* SnGeTe2 (space group Pm, no. 6): vdW-DF (remark: doubtful: it includes the strain energy of another functional's geometry) mixing enthalpy with respect to R3m GeTe and R3m SnTe 4.576 meV/atom